Simulation summary

According to LC-ωPBE-D3(BJ)/SMD//B3LYP-D4, aqueous-phase Si–Cl bond breaking induced by the HF<sub>2</sub>⁻ ion in Si(SiH<sub>3</sub>)<sub>3</sub>–Cl (model cluster for halogen-etched silicon) (associative path, 1 extra explicit water, 1 M etchant) (remark: this method missed its lab check; no saddle was found, so a constrained structure stands in for it; with so few waters the separated reactants lie too high, so the etchant seems too reactive) has a Gibbs energy of the second transition state relative to the separated reactants (Si-Cl breaks, 25 °C) of 2.5 kJ/mol.